Simulation summary

formula  system  theory  remark  quadrupole coupling C_Q of ¹⁷O [MHz]  field-gradient asymmetry η
low-density amorphous InGaZnO4 (5.53 g/cm³)  O atom (bonded to 1 Ga and 2 Zn; 3.65 Å from the defect) at interstitial H (charge +1; as a hydroxyl; nearest metals In at 2.6 Å, Zn at 2.7 Å, In at 2.8 Å, Ga at 3.0 Å and In at 3.1 Å)  DFT (r2SCAN)  such values missed their lab check; a learned potential made the glass  4.93  0.42